First-principles data

a free-standing (101) film of 6 cation layers cut from rutile (P42/mnm) TiO2, 2×1 cell, with 1 × (O replaced by 2 F) on each face per 50 Å² cell; LDA on r2SCAN+rVV10 geometries (remark: not checked against measurements; these methods wrongly put other TiO2 phases below rutile); energy relative to the bulk rutile (P42/mnm) phase and free HF and H2O at 0 K 176.2 meV per cation